r2SCAN meta-GGA predicts that intermetallic Ti2Co3Ga (P-3m1, #164) has a net magnetization of 0.33 Bohr magnetons per atom.
r2SCAN meta-GGA predicts that intermetallic BaNi4Ga2 (P4_2/mnm, #136) has a net magnetization of 0.17 Bohr magnetons per atom.
r2SCAN meta-GGA gives Ni3Pd3Pt2 (Immm) a net magnetization of 0.56 Bohr magnetons per atom.
r2SCAN meta-GGA predicts that intermetallic Mo4Ru (C2/m, #12) has a net magnetization of 0.00 Bohr magnetons per atom.
r2SCAN+U gives barium copper mercury fluoride (BaCuHg2F8) (P-1, #2) a net magnetization of 0.00 Bohr magnetons per atom.
r2SCAN+U predicts that Ti5O8 (P1) has a net magnetization of 0.21 Bohr magnetons per atom.
r2SCAN+U+rVV10 gives cesium silver manganese bromide (Cs3AgMn2Br9) (P-3m1, #164) a net magnetization of 0.60 Bohr magnetons per atom.
r2SCAN+rVV10 gives radium uranium sulfide (Ra2US4) (Pbam, #55) a net magnetization of 0.29 Bohr magnetons per atom.
r2SCAN meta-GGA predicts that Ti5VIr2 (P-4m2) has a net magnetization of 0.00 Bohr magnetons per atom.
r2SCAN meta-GGA gives Fe3Ni (R-3m) a net magnetization of 2.27 Bohr magnetons per atom.
r2SCAN meta-GGA gives barium strontium ruthenium oxide (Ba4SrRu3O12) (P6_3mc, #186) a net magnetization of 0.10 Bohr magnetons per atom.
r2SCAN+U gives potassium cobalt fluoride (K2Co3F8) (C2/m, #12) a net magnetization of 0.69 Bohr magnetons per atom.
r2SCAN+U predicts that CaCu(SeO3)2 (C2/c) has a net magnetization of 0.00 Bohr magnetons per atom.
r2SCAN+rVV10 predicts that K2ThPuSe4 (P2/m) has a net magnetization of 0.00 Bohr magnetons per atom.
r2SCAN meta-GGA predicts that ScCo2IrB (P4/mmm) has a net magnetization of 0.00 Bohr magnetons per atom.
r2SCAN+U gives CuMgP2O7 (C2) a net magnetization of 0.00 Bohr magnetons per atom.
r2SCAN meta-GGA predicts that lanthanum platinum telluride (La7Pt2Te2) (Imm2, #44) has a net magnetization of 0.01 Bohr magnetons per atom.
r2SCAN+U predicts that Ba2NiF6 (Cmce) has a net magnetization of 0.22 Bohr magnetons per atom.
r2SCAN+U+rVV10 gives strontium manganese chloride (SrMnCl4) (I4_1/amd, #141) a net magnetization of 0.00 Bohr magnetons per atom.
r2SCAN meta-GGA gives intermetallic CrFeIr2 (Pmm2, #25) a net magnetization of 0.00 Bohr magnetons per atom.
r2SCAN+U gives strontium yttrium manganese oxide (Sr2YMn3O8) (P4/mmm, #123) a net magnetization of 0.00 Bohr magnetons per atom.
r2SCAN meta-GGA gives Pb2EuAtF5 (P4/nmm, #129) a net magnetization of 0.78 Bohr magnetons per atom.
r2SCAN+rVV10 predicts that thallium scandium plutonium selenide (Tl3Sc2PuSe6) (C2/m, #12) has a net magnetization of 0.00 Bohr magnetons per atom.
r2SCAN+U gives Mo4(P4O13)(PO4)(P2O7) (P-1, #2) a net magnetization of 0.00 Bohr magnetons per atom.
r2SCAN+rVV10 predicts that BiRuO5 (P1) has a net magnetization of 0.00 Bohr magnetons per atom.
r2SCAN+U gives bismuth manganese oxide (Bi4Mn6O19) (I23, #197) a net magnetization of 0.55 Bohr magnetons per atom.
r2SCAN meta-GGA gives intermetallic Y7Pd3 (P6_3mc, #186) a net magnetization of 0.26 Bohr magnetons per atom.
r2SCAN meta-GGA predicts that Li4RuIrO6 (C2) has a net magnetization of 0.00 Bohr magnetons per atom.
r2SCAN+rVV10 gives La4CBiTe (Cmcm, #63) a net magnetization of 0.00 Bohr magnetons per atom.
r2SCAN meta-GGA gives intermetallic Sc3Pd2 (P4/mmm, #123) a net magnetization of 0.00 Bohr magnetons per atom.
r2SCAN meta-GGA gives ytterbium ruthenium rhodium silicide (Yb2Ru3RhSi4) (P-4m2, #115) a net magnetization of 0.07 Bohr magnetons per atom.
r2SCAN meta-GGA predicts that GdSeF (P4/nmm, #129) has a net magnetization of 0.00 Bohr magnetons per atom.